Simulation summary

NbCo<sub>3</sub>Ni<sub>3</sub>Al (Amm2, orthorhombic) by PBEsol+DMFT → largest lasting magnetic moment of any d shell in the paramagnetic regime 0.490 μ_B, largest instantaneous d-shell magnetic moment 1.736 μ_B
Mn2Ge (P63/mmc), Fe substituting for Ge, 1 in 12 by PBEsol+DMFT → largest lasting magnetic moment of any d shell in the paramagnetic regime 3.319 μ_B, largest instantaneous d-shell magnetic moment 3.525 μ_B
beta-Mn-type Mo<sub>3</sub>Al<sub>2</sub>C, (001) slab, 5.1 Å thick layer by PBEsol+DMFT → largest lasting magnetic moment of any d shell in the paramagnetic regime 0.230 μ_B, largest instantaneous d-shell magnetic moment 1.815 μ_B, ratio of the quasiparticle effective mass to the band mass 1.146
ZrMnRh<sub>2</sub> (P4/mmm, tetragonal) by PBEsol+DMFT (remark: not the ground state) → largest lasting magnetic moment of any d shell in the paramagnetic regime 3.858 μ_B, largest instantaneous d-shell magnetic moment 3.971 μ_B
Ti<sub>6</sub>Ga<sub>2</sub>As (P-62m, hexagonal), (10-10) slab, 18.1 Å thick layer by PBEsol+DMFT → largest lasting magnetic moment of any d shell in the paramagnetic regime 0.616 μ_B, largest instantaneous d-shell magnetic moment 1.757 μ_B, ratio of the quasiparticle effective mass to the band mass 1.318
IrCo<sub>4</sub>Pt (P-3m1, trigonal) by PBEsol+DMFT → largest lasting magnetic moment of any d shell in the paramagnetic regime 1.001 μ_B, largest instantaneous d-shell magnetic moment 1.690 μ_B, ratio of the quasiparticle effective mass to the band mass 2.248
Sc<sub>3</sub>MnAl<sub>3</sub>Si<sub>2</sub> (P-62m, hexagonal), (10-10) slab, 22.8 Å thick layer by PBEsol+DMFT (remark: not the ground state) → largest lasting magnetic moment of any d shell in the paramagnetic regime 2.246 μ_B, largest instantaneous d-shell magnetic moment 2.740 μ_B
chalcopyrite silver thioaluminate, Mo<sub>Ag</sub>, 1 of 8 replaced by PBEsol+DMFT → largest lasting magnetic moment of any d shell in the paramagnetic regime 4.420 μ_B, largest instantaneous d-shell magnetic moment 4.487 μ_B